Simulation summary

the gas-phase dissociation Ti(NH2)4 → Ti(NH2)3 + NH2 by PBE0-D3(BJ)//ωB97X-D3(BJ) (remark: not checked against measurements) => bond dissociation energy at 0 K 3.52 eV
adsorbate layer of CHC on CoSi2(111) with Si termination, surface cell area 1.12 nm² by optB88-vdW//rev-vdW-DF2 (remark: not checked against measurements; the surface itself rearranges; lies above a mixture of thinner and denser layers in rev-vdW-DF2) => mean formation energy per adsorbate (10.8 per nm², against CH4(g) and H2(g)) 3.77 eV
otherwise H-covered Si0.5Ge0.5(001)-2×1, strained to the lattice of Si (−2.0%), reaction Ge2H6(g) → GeH3* + GeH3* (dissociative adsorption) at the two atoms of one dimer (bare Ge and bare Ge), 2.36 nm² cell by transition-state theory on rev-vdW-DF2//r2SCAN+rVV10 (remark: r2SCAN+rVV10 missed its lab check on barriers; one random arrangement of the alloy) => log10 of the rate of crossing the barrier in s⁻¹ (from the gas at 1 Torr, per free site, 400 °C) -2.7, log10 of the rate of crossing the barrier in s⁻¹ (from the gas at 1 Torr, per free site, 600 °C) -1.7, log10 of the rate of crossing the barrier in s⁻¹ (from the gas at 1 Torr, per free site, 800 °C) -1.0, log10 of the rate of crossing the barrier in s⁻¹ (from the gas at 1 Torr, per free site, 1000 °C) -0.6, log10 of the rate constant of crossing the barrier in s⁻¹ (from the adsorbed state, 400 °C) 5.3, log10 of the rate constant of crossing the barrier in s⁻¹ (from the adsorbed state, 600 °C) 6.9
silicon (111) surface, fully hydrogen-terminated with one H per top Si atom, after adsorbing 1.7 HCl per nm², reaction HCl(g) → HCl(surface, split or whole), 1.15 nm² surface cell by RPA@PBEsol//r2SCAN+rVV10 (remark: r2SCAN+rVV10 missed its lab check on metals; a rebuilt layer, which a real surface needn't reach) => mean reaction energy (from zero up to this coverage) -0.19 eV